Simulation summary

With r2SCAN+rVV10, we obtain for a free-standing rutile (P42/mnm) TiO₂(100) slab with 6 cation layers (2×2 cell, with 3 NH3 taken up on each face per 54 Å² cell) (remark: not checked against measurements) a mean bond length of NH3 bound to 1 cation (at the surface) of 2.26 Å, a mean Bader charge of NH3 bound to 1 cation (at the surface) of 0.07 e, a mean bond length of O bound to 2 cations (at the surface) of 1.87 Å, a mean Bader charge of O bound to 2 cations (at the surface) of -1.14 e, a mean bond length of O bound to 3 cations (at the surface) of 1.98 Å and a mean Bader charge of O bound to 3 cations (at the surface) of -1.20 e.